{"formula": "TiTaN2", "sg": "I41/amd", "case": "substitutional magnesium on the tantalum site, atomically ordered alloy", "xc": "PBEsol on r2SCAN geometries", "remark": "not checked against measurements", "solution energy (against bulk Mg and bulk Ta) [eV]": -0.30}
{"formula": "NbAl3", "sg": "I4/mmm", "case": "substitutional calcium on the aluminum site, most favorable crystallographically distinct site, rich conditions limited only by the pure elements or spontaneous vacancies, no other intermetallics or compounds included", "xc": "DFT (r2SCAN)", "remark": "not checked against measurements", "solution energy (Nb-rich, Ca from bulk Ca) [eV]": 2.00, "solution energy (Al-rich, Ca from bulk Ca) [eV]": 2.64}
{"formula": "non-crystalline Sc2O3", "case": "one Ne atom, most stable location in one simulation box, center-to-nearest-atom distance in undisturbed glass: 2.47 Å, shortest contact: Ne···O 2.54 Å", "xc": "PBE0-D3(BJ) on r2SCAN+rVV10 geometries", "remark": "not checked against measurements; a learned potential made the glass", "solution energy (from the free gas, negative if bound) [eV]": 0.52}
{"formula": "IrSi", "sg": "Pnma", "case": "substitutional indium on the iridium site", "xc": "PBEsol on r2SCAN geometries", "remark": "not checked against measurements", "solution energy (against bulk In and bulk Ir) [eV]": 1.93}
{"formula": "Mo3Si", "sg": "Pm-3n", "case": "substitutional platinum on the silicon site, chemical potentials bounded by the elemental phases or spontaneous vacancy formation, competing compounds not considered", "xc": "DFT (r2SCAN)", "remark": "not checked against measurements", "solution energy (Mo-rich, Pt from bulk Pt) [eV]": -0.47, "solution energy (Si-rich, Pt from bulk Pt) [eV]": 0.85}
{"formula": "HfB2", "sg": "P6/mmm", "case": "substitutional cobalt on the hafnium site, chemical potentials bounded by the elemental phases or spontaneous vacancy formation, competing compounds not considered", "xc": "DFT (r2SCAN)", "remark": "not checked against measurements; may not be converged with the cell's size", "solution energy (Hf-rich, Co from bulk Co) [eV]": 4.46, "solution energy (B-rich, Co from bulk Co) [eV]": 1.25}
{"formula": "Ni2Al3", "sg": "P-3m1", "case": "V_Al–Cl complex, lowest inequivalent Al site, Cl nearest neighbours: 3 Al, 1 Ni, host Ni off lattice sites, including creation of the vacancy, HCl as Cl source (H2 given off), removed Al relative to pure Al", "xc": "DFT (r2SCAN)", "remark": "not checked against measurements", "solution energy (without zero-point energy) [eV]": 3.64, "solution energy (with zero-point energy) [eV]": 3.63}
{"formula": "Al3Sc", "sg": "Pm-3m", "case": "K on Al's site", "xc": "optB86b-vdW on r2SCAN geometries", "remark": "not checked against measurements", "solution energy (against bulk K and bulk Al) [eV]": 3.93}
{"formula": "PtAl2", "sg": "Fm-3m", "case": "V_Al–I complex, I coordinated by 4 Pt and 6 Al, vacancy formation energy included, I from HI releasing H2, removed Al referenced to elemental Al", "xc": "PBEsol on rescaled r2SCAN geometries", "remark": "not checked against measurements", "solution energy (without zero-point energy) [eV]": 2.62, "solution energy (with zero-point energy from r2SCAN) [eV]": 2.63}
{"formula": "RuSi", "sg": "Pm-3m", "case": "substitutional titanium on the ruthenium site, chemical potentials bounded by the elemental phases or spontaneous vacancy formation, competing compounds not considered", "xc": "RPBE on r2SCAN geometries", "remark": "not checked against measurements", "solution energy (Ru-rich, Ti from bulk Ti) [eV]": 0.51, "solution energy (Si-rich, Ti from bulk Ti) [eV]": 0.04}
{"formula": "MoN", "sg": "Pnma", "case": "substitutional gallium on the nitrogen site", "xc": "optB86b-vdW on r2SCAN geometries", "remark": "not checked against measurements; the perfect host can distort, which makes this less sure", "solution energy (against bulk Ga and N2) [eV]": 5.35}
{"formula": "ZrB2", "sg": "P6/mmm", "case": "interstitial Ti", "xc": "optB86b-vdW on r2SCAN geometries", "remark": "not checked against measurements; may not be converged with the cell's size", "solution energy (against bulk Ti) [eV]": 10.81}
{"formula": "Ti5Si3", "sg": "P63/mcm", "case": "V_Si–Cl complex, Cl coordinated by 9 Ti and 2 Si, vacancy formation energy included, Cl from HCl releasing H2, removed Si referenced to elemental Si", "xc": "PBEsol on rescaled r2SCAN geometries", "remark": "not checked against measurements", "solution energy (without zero-point energy) [eV]": 2.22, "solution energy (with zero-point energy from r2SCAN) [eV]": 2.21}
{"formula": "Ta4N3", "sg": "I4/mmm", "case": "substitutional osmium on the tantalum site, vacancy-ordered rock-salt structure, lowest-energy inequivalent site", "xc": "PBEsol on r2SCAN geometries", "remark": "not checked against measurements", "solution energy (against bulk Os and bulk Ta) [eV]": 3.12}
{"formula": "NiSi2", "sg": "Fm-3m", "case": "substitutional gallium on the silicon site, chemical potentials bounded by the elemental phases or spontaneous vacancy formation, competing compounds not considered", "xc": "PBEsol on r2SCAN geometries", "remark": "not checked against measurements", "solution energy (Ni-rich, Ga from bulk Ga) [eV]": -0.83, "solution energy (Si-rich, Ga from bulk Ga) [eV]": -0.15}
{"formula": "non-crystalline Hf2Si2O5N2", "case": "one H2 molecule, most stable location in one simulation box, center-to-nearest-atom distance in undisturbed glass: 2.59 Å, shortest contact: H···Hf 2.58 Å", "xc": "rev-vdW-DF2 on r2SCAN+rVV10 geometries", "remark": "not checked against measurements; a learned potential made the glass", "solution energy (from the free gas, negative if bound) [eV]": -0.25}